Computed values

Crystal  Space group  Case  Method  Remark  Result
Ca3In2O6  I4/mmm  -  LDA  doubtful: it includes the strain energy of another functional's geometry  E_f -2.49 eV atom⁻¹
Al2BaGe2O8  P-3  -  PBEsol  -  K0 82 GPa
Zn4SeS2Te  I-4  (100) in-plane biaxial strain of +1%  r2SCAN  -  lowest zone-centre optic mode frequency (negative when imaginary) 74.42 cm-1; ε∞ (isotropic average) 6.353; orientationally averaged refractive index in the long-wavelength limit 2.521
Ga2Au2S3Se  C2  -  PBEsol  -  harmonic mean of the directional hole effective masses 0.422 m_0